- Ga dangling bond with three N back-bonds where Mg replaces the Ga, near the Si<sub>3</sub>N<sub>4</sub>/GaN interface on the polar faces, 0.6 Å deep in GaN, interface 1, Ga-face (0001) GaN/Si<sub>3</sub>N<sub>4</sub>: DFT-HSE06 (remark: one site in one model; a hybrid's energy for a metal is a doubtful reference; not checked against measurements) passivation reaction energy (negative if exothermic) exchanging atoms with hcp Mg and α-Ga (Fermi level at mid-gap of GaN) -0.65 eV